* diamond cubic elemental silicon, defect pair of fluorine at an interstitial site and substitutional gold, charge +1, spin 1/2, about Cs symmetry, nucleus: Si with 4 Si at 2.35 to 2.36 Å, 3.69 Å from the atom with the most spin, mean of 2 alike: DD-PBE0 on HSE06 geometries site spin magnetisation (Voronoi-cell integration) 0.022 electrons
* 4H-SiC (P63mc), W on Si's site, 4H polytype, charge +1, spin 1/2, on the quasi-cubic site of Si, about Cs symmetry, nucleus: Si with 4 C at 1.88 to 1.89 Å, 3.18 Å from the atom with the most spin: DFT-HSE06 site spin magnetisation (Voronoi-cell integration) 0.023 electrons, s-orbital spin population in the atom's PAW sphere 0.007 electrons, p contribution to the site's PAW-sphere spin magnetisation 0.012 electrons, atomic d spin population ρd (PAW sphere) 0.001 electrons